We ran OFR2 on HfNb7Al2C6 in P3m1 and found that its N(E) within ~0.4 eV of E_F is 0.255 states/eV per atom.

When the YTlSSe(11-20) surface in P63mc (6.0 Å thick) is calculated with SevenNet-0 (machine-learned potential), the surface energy σ is 0.55 J/m2.

We ran PBEsol on the neutral copper vacancy (V_Cu) in MgCu6O8 in Fm-3m (supercell size: 30 atoms) and found that its N(E) within ~0.4 eV of E_F is 0.447 states/eV per atom.

We ran PBEsol on HgBi2 in P-3m1 (remark: doubtful: it relaxed to a cell whose proportions differ from the given one's by over 8%) and found that its V/N is 30.9 A^3/atom.